DFT results

When the reaction CH3* + H* → CH4(g) (recombinative desorption) at two top atoms that face each other across a trough (Ga-CH3 and P-H) on otherwise clean GaP(110) surface (1.25 nm² cell) is calculated with transition-state theory on HSE06-D3(BJ)//r²SCAN+rVV10 (remark: r2SCAN+rVV10 missed its lab check on barriers), the log10 of the first-order rate constant for barrier crossing in 1/s at 400 °C is 2.5, the log10 of the first-order rate constant for barrier crossing in 1/s at 550 °C is 4.2 and the log10 of the first-order rate constant for barrier crossing in 1/s at 700 °C is 5.4. When a Ga atom (bonded to 4 O at 1.84 to 1.87 Å) in In-Ga-O in the amorphous phase (In:Ga at. ratio 1:2) (defect-free, quenched sample 5) is calculated with r²SCAN with semicore states (remark: such values missed their lab check; a learned potential made the glass), the ⁷¹Ga C_Q is -20.1 MHz. When a Zn atom (neighbours O at 1.90, 1.93 and 1.94 Å; H at 1.62 Å; nearest metal Zn at 3.05 Å; 1.62 Å from the defect) at an O vacancy holding two H (charge 0; as two H on metals; the missing O was bonded to 2 In, 1 Ga and 1 Zn; nearest metals Zn at 2.1 Å, In at 2.2 Å, Ga at 2.3 Å, In at 2.4 Å and In at 3.3 Å) in amorphous InGaZnO_x (In/Ga/Zn molar ratio 1/2/1) is calculated with r²SCAN ΔSCF (remark: not checked against measurements; a learned potential made the glass), the EB(Zn 2p) − ⟨EB(Zn 2p, defect-free film)⟩ is -0.34 eV. We ran ωB97X-D3(BJ) on the transition state of the gas-phase silylation Sc(acac)3 + SiH4 → Sc(SiH3)(acac)2 + Hacac (singlet path; Hacac: acetylacetone (enol), acac: acetylacetonate) and found that its bond-breaking Sc···O distance is 2.28 Å, its MBO of the breaking Sc–O bond is 0.58, its bond-breaking H···Si distance is 2.22 Å, its MBO of the breaking H–Si bond is 0.17, its r(Sc–Si) for the bond being formed is 2.86 Å and its Mayer bond order (MBO) of the Sc–Si bond being formed is 0.68. When a stepped Au(100) surface with a single Pd adatom at a close-packed step is calculated with transition-state theory on RPBE with r²SCAN+rVV10's prefactor (remark: the same calculation in r2SCAN+rVV10 missed its lab check on barriers), the k_hop,down per path (T = 25 °C) is 0.0021 s⁻¹, the k_hop,down per path (T = 100 °C) is 2.4 s⁻¹, the k_hop,down per path (T = 250 °C) is 7100 s⁻¹ and the k_hop,down per path (T = 400 °C) is 600000 s⁻¹. We ran optB88-vdW//rev-vdW-DF2 on the conversion of surface-bound RhCl(CO)₂ and BH₂ into surface-bound Rh(CO)₂ and BH₂Cl on Rh(100) (remark: this method puts whole depositions too far uphill) and found that its surface reaction energy ΔE, each adsorbate in its own cell is 0.51 eV. We ran PBEsol on HSE06 geometries on a Mn-for-In substitution (Mn_In) in zincblende InP (charge -1, spin 5/2, about Td symmetry, nucleus: In with 4 P at 2.54 to 2.57 Å, 4.14 Å from the atom with the most spin, mean of 12 alike) (remark: the isotropic part lacks core polarization) and found that its ¹¹⁵In isotropic hyperfine constant is 28.0 MHz and its ¹¹⁵In anisotropic HF coupling A_aniso (A∥ = A_iso + 2A_aniso) is 0.97 MHz. When a C vacancy near the interface of nitrided SiO2 on the polar faces of 4H-SiC (0.8 Å into the 4H-SiC from interface 2, the C face, (000-1), of 4H-SiC against nitrided SiO2, at a site bonded to 1 O + 3 Si) is calculated with HSE06 (remark: one site in one model; one charge is only metastable; this method missed its lab check), the E(0/-1) − EV in terms of the 4H-SiC valence band edge is 3.33 eV, the energy of the 4H-SiC CBM above the 0/-1 transition level is -0.19 eV, the ε(0/-1) − E_VBM, a-SiO₂ is 5.60 eV, the thermodynamic transition level (0/-1), energy below the conduction band minimum of amorphous SiO₂ is 1.87 eV, the E(-1/-2) − EV in terms of the 4H-SiC valence band edge is 3.42 eV and the energy of the 4H-SiC CBM above the -1/-2 transition level is -0.29 eV. When the band of the antisymmetric C-H stretch of CH3 bonded to N (the higher in wavenumber of 2 such; one mode per cell) at the reacting site after the step SiMe3(NMe2) → SiMe3* + NMe2* on fully dehydroxylated α-quartz SiO₂(0001) (siloxane-terminated) (1.4 nm² cell) is calculated with PBEsol (remark: such values missed their lab check in r2SCAN+rVV10; the product may have lower forms), the ν̃_harm is 3057 cm⁻¹. When a shorted parallel-plate capacitor made of (0001)-oriented WZ ZnO and (111)-oriented, tantalum-terminated TaC electrodes (8 cation planes thick, rock-salt TaC strained to fit the film, single domain, at the interface that the polarization points away from) is calculated with r²SCAN+rVV10 (remark: not checked against measurements; an interface reacted), the O(film)–Ta(electrode) contacts per unit interface area is 11.1 per nm², the minimum d(O–Ta) across the interface (film O, electrode Ta) is 2.06 Å, the average O(film)–Ta(electrode) bond length is 2.06 Å, the Zn(film)–Ta(electrode) contacts per unit interface area is 33.3 per nm², the minimum d(Zn–Ta) across the interface (film Zn, electrode Ta) is 3.29 Å and the average Zn(film)–Ta(electrode) bond length is 3.29 Å. When Hf₀.₅Zr₀.₅O₂ with the monoclinic P21/c structure and dual cation substitution by Ge (3.12%) and Ce (3.12%) (stress-free, one quasi-random Hf15Zr15GeCeO64 cell) is calculated with r²SCAN+rVV10, the mean net Bader charge of Ge is 2.51 e, the mean net Bader charge of Hf is 2.72 e, the mean net Bader charge of Zr is 2.68 e, the mean net Bader charge of Ce is 2.41 e and the mean net Bader charge of O is -1.34 e. We ran ωB97X-D3(BJ) on the transition state for protolytic elimination of HF from RuF₅ + (CH₃)₂NNH₂ to form Ru(CH₃N(CH₃)NH)F₄ in the gas phase (quartet path) and found that its r(H–F) for the bond being formed is 1.28 Å and its Mayer bond order (MBO) of the H–F bond being formed is 0.38.